Computed values

CdPd (Pm-3m, no. 221) by DFT-PBEsol → formation energy -0.41 eV/atom
Fe2Sc2Sn (P4/mbm, no. 127) by DFT-PBE → formation energy -0.26 eV/atom
BiC2Ta (P3m1, no. 156) by PBE+D3(BJ) → formation energy 0.74 eV/atom
Al2AuCoGa2 (R-3m, no. 166) by DFT-PBEsol (remark: doubtful: it includes the strain energy of another functional's geometry) → formation energy -0.28 eV/atom
CoNiSn4 (P4/nmm) by WC (remark: doubtful: it includes the strain energy of another functional's geometry) → formation energy -0.18 eV/atom
GeN8Si5 (Pm, no. 6) by rev-vdW-DF2 (remark: doubtful: it includes the strain energy of another functional's geometry) → formation energy -1.02 eV/atom
inverse perovskite strontium lithium hydride by PET-OMat-S (machine-learned potential) → formation energy -0.53 eV/atom
AsB4Ga2N5 (Cm, no. 8) by DFT-PBE (remark: doubtful: it includes the strain energy of another functional's geometry) → formation energy -0.57 eV/atom
AgLiNb2O6 (R3, no. 146) by DFT (LDA) → formation energy -2.43 eV/atom
NNbTa (P4/nmm, no. 129) by SCAN (remark: doubtful: it includes the strain energy of another functional's geometry) → formation energy -0.76 eV/atom
Cs2I6PbSn (P4/m, no. 83) by DFT-PBEsol → formation energy -1.16 eV/atom
BLaTi3 (Pm-3m, no. 221) by DFT (LDA) → formation energy 0.09 eV/atom